At the r2SCAN+rVV10 level, La₃BiTe₃ (P2₁3, cubic) shows a magnetization M of 0.00 μ_B/atom. At the r²SCAN level, a (202̄1)-oriented surface of TaNbC₂ (P6₃/mmc, hexagonal) shows a γ_surf of 2.62 J/m2. At the r2SCAN+rVV10 level, VS₂ (P3, trigonal) shows a barrier height for layer gliding of 0.24 meV/Å^2 and an energy barrier for interlayer sliding at the more resistant gap if two exist of 0.25 meV/Å^2. According to r²SCAN, a (001)-oriented surface of Ti₉O₂N₈ (C2/m, monoclinic) has a γ_surf of 1.24 J/m2. At the r2SCAN+U level, CuMoO₄ (P4₂/m, tetragonal) shows a magnetization M of 0.00 μ_B/atom. According to DD-r2SCANH with spin-orbit coupling, InVO₄ (I4₁/amd, tetragonal) has a DD-r2SCANH minimum direct gap minus fundamental gap of 0.00 eV. At the r2SCAN+rVV10 level, CaSnTe₂ (Fd3̄m, cubic) shows a magnetization M of 0.00 μ_B/atom. At the r2SCAN+U level, the neutral O vacancy in double perovskite La₂NiIrO₆ shows a vacancy-induced change in total magnetic moment of 0.00 μ_B.